DFT results

- TaPt2 (Immm), at 6 GPa: HSE calculated band gap 0.00 eV
- N2NbY (P6_3/mmc), ε_biax = +1.5% in the (0001) plane: r²SCAN calculated band gap 0.28 eV